Simulation summary

Ba3SrTa2O9 (01-11) [P-3m1, No. 164], outermost layer Ba, subsurface O, from the bulk band edges by r²SCAN -> electron affinity (EA) 0.13 eV
Na2Te2O5 [C2/c, No. 15], V(Te), 8f site at (0.06, 0.5, 0.18) by r2SCAN with HSE06 band edges -> (−3/−4) defect level above the top of the valence band 3.42 eV, (−3/−4) defect level below the bottom of the conduction band 0.67 eV